| Crystal | Symmetry | Method | ρ_calc [g/cm3] | Nearest-neighbor distance averaged over all atoms [Å] | Lattice constant a [Å] | Unit-cell parameter b [Å] | Unit cell dimension c [Å] | Conventional-cell β [°] |
|---|---|---|---|---|---|---|---|---|
| Mg2Ge2S3Se | C2/m | DFT-PBEsol | 4.023 | 2.654 | 6.539 | 3.776 | 12.53 | 100.0 |
| CoAgNi6 | No. 10 | DFT-r2SCAN | 9.412 | 2.456 | 4.423 | 2.528 | 8.301 | 99.41 |